crystal  symmetry  system  method  remark  result
iron palladium arsenide (Fe₃PdAs₈)  P2/m  -  r2SCAN meta-GGA  -  modulus of rigidity 88 GPa; tensile modulus 210 GPa
DySb₃Se₆  P2₁/m  -  r²SCAN+rVV10  -  D_calc 6.19 g/cm^3
calcium copper oxide (CaCuO₂)  C2/m  -  r²SCAN+U  -  modulus of rigidity 60 GPa; tensile modulus 154 GPa
calcium zinc oxide (CaZnO₂)  R-3m  -  an optimally tuned hybrid (PBE-based)  -  tuned short-range Fock exchange fraction α 28.0 %; mean-square spread of the Wannier orbital chosen for optimal tuning 1.21 Å²
Ag3Mg2AuGe2Te8  P-4  (103) surface  r²SCAN+rVV10  -  surface energy per unit area 0.4 J/m²
Th2CH2  P-3m1  (0001) surface  r²SCAN+D4  -  surface energy per unit area 0.9 J/m²
MgSi₄C₄  R-3m  -  HSE06 hybrid DFT  -  average volume per atom 11 Å³ per atom
LiHoMgWN₄  I-4  -  r2SCAN meta-GGA  without LO-TO splitting  top zone-centre optical mode 912 1/cm